Calculated properties

According to DFT-LDA, a (100) slab of Zn5SSe2Te2 (space group I-4m2, tetragonal) (6.1 Å thick film) has an electron affinity (EA) of 3.83 eV.

At the PBEsol+U level, a (010) slab of NbVO5 (space group P21/m, monoclinic) (7.4 Å thick film) shows a theoretical bandgap of 2.12 eV.

At the r2SCAN+D3(BJ) level, a sheet of Bi2O2BrI (space group P4mm, tetragonal) (2 monolayers) (remark: doubtful) shows an electron affinity (EA) of 4.98 eV.

According to DFT-LDA, Hf incorporated on the Nb sublattice in Nb2MoZn (space group P4/mmm, tetragonal) (1/16 substitution) has a density of states within about 0.4 eV of the Fermi energy of 0.583 states/eV per atom.